Calculated properties

According to SevenNet-l3i5 (machine-learned potential), HfScN2 (P4/mmm, tetragonal) (3/3 superlattice) has an isotropic shear modulus μ (Hill approximation) of 126.0 GPa, an aggregate Young's modulus Y (VRH) of 318.8 GPa, a Poisson's ratio ν_H in the Hill approximation of 0.265, a longitudinal wave speed c_L in a polycrystal of 6.610 km s⁻¹, a v_t (polycrystal) of 3.740 km s⁻¹ and a Debye temperature derived from elastic moduli of 547.3 K.
At the PBEsol level, palladium diarsenide (C2/c, monoclinic) (remark: doubtful: the k-points may have missed a band edge, or a crossing of bands) shows an electron effective mass of 0.20 m_0.
At the PBE+D3(BJ) level, α-beryllium bromide shows a direction-averaged hole mass m_h (harmonic mean) of 2.534 m_0.
According to PBEsol, SnPbZrRuO6 (R3m, rhombohedral) (1/1 superlattice) has a net magnetic moment μ of 0.2 Bohr magnetons per atom.
At the PBE level, ordered CdTe0.5Se0.5 (P4/mmm, tetragonal) (3/3 superlattice) shows a density ρ of 6.801 g/cc, an average nearest-neighbor distance ⟨d_NN⟩ of 2.874 Å, an a of 4.196 Å, a lattice constant c of 17.95 Å, a mean Te–neighbor distance (6 nearest neighbors) of 3.028 Å and a mean Se–neighbor distance (6 nearest neighbors) of 2.923 Å.
According to LDA, an isolated sheet of vanadium ditelluride (untwisted bilayer, Te facing a hollow of the other layer) has a net magnetic moment μ of 0.3 Bohr magnetons per atom.
At the LDA level, a sheet of Bi2Se2Te (two layers, turned 180°, Se over Bi) shows an EA of 5.0 eV.
According to PBEsol, NbPbSi2C2Sn2 (Pm, monoclinic) (2/2 superlattice) has a density ρ of 7.333 g/cc, an average nearest-neighbor distance ⟨d_NN⟩ of 2.183 Å, an a of 9.158 Å, a lattice parameter b of 3.148 Å, a lattice constant c of 9.789 Å and an angle between the a and c axes of the conventional cell of 97.54 °.